Simulation summary

GeF2 (Pnma), electrons
functional: r2SCAN with spin–orbit coupling
S at carrier concentration 1e+18 cm⁻³ and T = 600 K: -648 μV K⁻¹
S at carrier concentration 1e+19 cm⁻³ and T = 600 K: -450 μV K⁻¹
S at carrier concentration 1e+20 cm⁻³ and T = 600 K: -256 μV K⁻¹
S at carrier concentration 1e+21 cm⁻³ and T = 600 K: -92 μV K⁻¹

Li3Ga(BO3)2 (P-1), p-type carriers
functional: HSE06 with spin–orbit coupling
remark: The holes are so heavy that they may hop rather than move in bands, which the calculation assumes
S at carrier concentration 1e+18 cm⁻³ and T = 600 K: 784 μV K⁻¹
S at carrier concentration 1e+19 cm⁻³ and T = 600 K: 586 μV K⁻¹
S at carrier concentration 1e+20 cm⁻³ and T = 600 K: 387 μV K⁻¹
S at carrier concentration 1e+21 cm⁻³ and T = 600 K: 187 μV K⁻¹